Calculated properties

formula & symmetry & theory & remark & result & expt. \\
\hline
tetragonal PCoS₃ & No. 99 & rev-vdW-DF2 & - & density of states within about 0.2 eV of the Fermi level 0.684 states/eV per atom & - \\
Cu3CSe & Pmmm & SevenNet-l3i5 (machine-learned potential) & - & volume 14.0 Å³/atom & - \\
γ-Fe & - & DFT-r2SCAN & not the ground state & density of states at the Fermi level 0.760 states/eV per atom; mean Fermi velocity 4.624 10⁵ m/s; spin polarisation near the Fermi level -66.15 %; largest spin moment on one atom 2.923 μB & ordered moment = 0.7 μB (fcc, for Fe, metastable fcc phase) \\
tetragonal Zn₃Fe₄V₅O₁₆ & No. 115 & DFT-r2SCAN & - & net moment 1.03 μB/atom & - \\